hybrid DFT (HSE06) run on BaSr4O5 (space group R-3m) finished: calculated energy band gap = 4.38 eV
DFT (r2SCAN) run on LaZn3As3 (space group C2/m) finished: calculated energy band gap = 0.00 eV
hybrid DFT (HSE06) run on HfSn2O6 (space group P42/mnm) finished: calculated energy band gap = 4.15 eV
hybrid DFT (HSE06) run on K2Ba2(O2)3 (space group I213) finished: calculated energy band gap = 4.83 eV